- amorphous indium-zinc oxide (5:1 In:Zn), O atom (bonded to 4 In; 2.93 Å from the defect) at an O vacancy holding one H (charge +1; as H on metal; the missing O was bonded to 3 In; nearest metals In at 2.1 Å, In at 2.3 Å, In at 2.4 Å, Zn at 3.1 Å and In at 3.8 Å): HSE06 on r2SCAN geometries (remark: such values missed their lab check; a learned potential made the glass) ¹⁷O quadrupolar coupling constant C_Q 3.51 MHz
- C-type yttrium oxide, Al–O defect pair (Al_Y–O_i), charge 0, C1 symmetry, atom: the defect's O, with 1 O, 1 Al and 2 Y as neighbours: r2SCAN meta-GGA largest wavenumber from the one-atom partial Hessian (rest of the lattice frozen) 637 cm^-1, Einstein wavenumber along the intermediate principal axis (all other atoms fixed) 431 cm^-1, Einstein wavenumber along the softest principal axis (all other atoms fixed) 246 cm^-1
- gaseous Ti(SiH3)Cl3, name: trichloro(silyl)titanium: G0W0@ωB97X-D3(BJ)//ωB97X-D3(BJ) (remark: not checked against measurements) negative of the energy of occupied level 7 relative to vacuum, counted from the highest, degenerate levels grouped 13.9 eV, negative of the energy of occupied level 8 relative to vacuum, counted from the highest, degenerate levels grouped 18.1 eV, negative of the energy of occupied level 9 relative to vacuum, counted from the highest, degenerate levels grouped 24.8 eV
- reaction 13/3 Al(CH3CH(CH2)CH3)3(g) + [RuCl2(CO)3]2(g) → Ru2Al3(s) + 4/3 AlCl3(g) + 13 CH3C(CH2)CH3(g) + 6 CO(g) + 13/2 H2(g): r2SCAN+rVV10//rev-vdW-DF2 (remark: this method missed its lab check, putting depositions too far uphill) reaction energy from total electronic energies 9.14 eV, ΔrG at 200 °C, pi = 1 bar for every gas -8.18 eV, ΔrG at 300 °C, pi = 1 bar for every gas -11.31 eV, ΔrG at 400 °C, pi = 1 bar for every gas -14.42 eV